Simulation summary

With r2SCAN+rVV10, we obtain for F-43m GaAs(110) on top of Cmcm BaPdS2(010) a work of separation W_sep of 0.538 J/m2, a shortest film–substrate distance of 2.47 angstrom and an interface dipole of 2.03 eV. Calculations on Fm-3m NaF(100) on top of P6_3/mmc WSe2(0001) with r2SCAN+rVV10 yield a work of separation W_sep of 0.246 J/m2, a shortest film–substrate distance of 3.21 angstrom and an interface dipole of -0.0712 eV. Calculations on Mg2Pd2Si (space group C2/c) with r2SCAN meta-GGA yield a work of adhesion at the interface with Mg(0001) calculated with the r2SCAN functional of 1.94 J/m2 and a ratio of work of adhesion to work of cohesion for the interface with Mg(0001) (DFT-r2SCAN) of 1.59. With r2SCAN+rVV10, we obtain for Fm-3m ThGe(100) on top of Fm-3m ZrN(100) a work of separation W_sep of 1.52 J/m2, a shortest film–substrate distance of 2.80 angstrom and a work function difference (ThGe minus ZrN) of 1.78 eV. With r2SCAN+rVV10, we obtain for Im-3m Fe(111) on Fm-3m Li2Te(111) a shortest film–substrate distance of 2.60 angstrom and an interface dipole of 1.29 eV. With r2SCAN+rVV10, we obtain for P-3m1 MgO2H2(0001) on top of Cmc2_1 Si2N2O(110) a work of separation W_sep of 2.15 J/m2, a shortest film–substrate distance of 1.01 angstrom and an interface dipole of -3.01 eV. With r2SCAN+rVV10, we obtain for Ia-3 La2O3(110) on top of F-43m CdTe(110) a work of separation W_sep of 0.424 J/m2, a shortest film–substrate distance of 2.13 angstrom and an interface dipole of -1.12 eV. With r2SCAN+rVV10, we obtain for Pm-3m CuAu3(110) on top of F-43m BeTe(110) a shortest film–substrate distance of 2.40 angstrom and an interface dipole of 0.272 eV. Calculations on the W/BAs(110) interface with r2SCAN meta-GGA yield an interfacial energy σ of 2.10 J/m2. With r2SCAN+rVV10 with HSE06 band edges, we obtain for Fm-3m HgF2(110) contacted by Pm-3m FeCo(110) (remark: this method failed a lab check: a barrier's change between two metals on one substrate) an electron Schottky barrier of -0.126 eV and a hole Schottky barrier of 2.61 eV. With r2SCAN+rVV10 with HSE06 band edges, we obtain for P4mm PbTiO3(100)/Pm-3m CsPbCl3(100) a VBO (PbTiO3 − CsPbCl3) of -1.49 eV and a CBO (PbTiO3 − CsPbCl3) of -0.189 eV. With r2SCAN+rVV10, we obtain for I4/m Ta4N5(001) on top of Fm-3m NaF(100), lattice match 2 a shortest film–substrate distance of 2.30 angstrom and an interface dipole of 2.56 eV.